Computed values

Within HSE06 on r2SCAN geometries, an O atom (bonded to 1 In, 1 Ga and 1 Zn; to 2 In, 1 Ga and 1 Zn without the defect; 1.54 Å from the defect) at an O vacancy holding one H (charge +1; as H on metal; the missing O was bonded to 1 In and 2 Zn; nearest metals Zn at 1.5 Å, Zn at 1.6 Å, In at 2.5 Å, Ga at 2.9 Å and Zn at 3.4 Å) in amorphous InGaZnO<sub>4</sub> with a low mass density of 5.53 g cm⁻³ (remark: such values missed their lab check; a learned potential made the glass) is found to have a quadrupole coupling C_Q of ¹⁷O of 5.70 MHz.